First-principles data

V_Si + 4 H near the Si$_3$N$_4$/Si(001) interface, d$_{int}$ = 3.8 Å (in Si, from interface #1) by TASK (remark: one site in one model; one charge is only metastable; the same calculation in HSE06 missed its lab check) -> transition level above valence band of Si (+2/+1) -0.25 eV, transition level above valence band of Si (+2/0) -0.63 eV, transition level above valence band of Si (+1/0) -1.02 eV
interstitial O in the HfO$_2$/Si(001) interface region, 0.6 Å into the Si from interface 1, the upper (001) face of Si against HfO2, bonded to 2 Si at charge 0, bonded to 1 Hf + 1 Si at charge -2 by HSE (remark: one site in one model; one charge is only metastable; not converged with the cell's size; its depth differs with its charge; this method missed its lab check) -> transition level above valence band of Si (0/-2) 2.18 eV, transition level below conduction band of Si (0/-2) -1.05 eV, transition level above valence band of amorphous HfO2 (0/-2) 4.36 eV, transition level below conduction band of amorphous HfO2 (0/-2) 1.20 eV
interstitial H near the interface of SiO2 on Si(001) (model 2), 0.1 Å into the Si from interface 1, bonded to 2 Si at charge +1, bonded to 1 Si at charge -1 by r²SCAN (remark: one site in one model; a metastable level in HSE06; includes a wider rearrangement of the stack; its rebonding leaves an atom further out short of a bond; the same calculation in HSE06 missed its lab check) -> transition level above valence band of Si (0/-1) 0.44 eV
V_O near the HfSiO$_4$/Si(001) interface, depth 7.4 Å in the amorphous HfSiO$_4$ from interface 2, the bottom (001) face of Si against HfSiO$_4$, site with 1 Hf + 1 Si neighbours by TASK (remark: one site in one model; a metastable level in HSE06; not converged with the cell's size; a lower structure may be missing; the same calculation in HSE06 missed its lab check) -> transition level above valence band of Si (+2/+1) 0.30 eV